First-principles data

AcMg₃Sb₃ (R3̄), Zn_Ac by a hydrogen-like model (on r²SCAN+rVV10's band mass) (remark: a hydrogen-like estimate) => Zn acceptor level above the valence band maximum 0.02 eV, distance of the deepest charge transition level from the closer band edge 0.02 eV